crystal, space group, theory, result
CsAsH2, Cm, HSE06@PBE, computed band-gap energy 2.37 eV
trigonal barium metaphosphate (BaP2O6), #162, DFT (PBEsol), ΔH_f -2.43 eV atom⁻¹